First-principles data

Crystal, System, Theory, Remark, Transition level above valence band of 4H-SiC (0/-1) [eV]
O dangling bond (backed by one Si) near the interface of SiO2 on the polar faces of 4H-SiC, "3.3 Å into the amorphous SiO2 from interface 1, the Si face, (0001), of 4H-SiC against SiO2", HSE06, one site in one model; this method missed its lab check, 1.09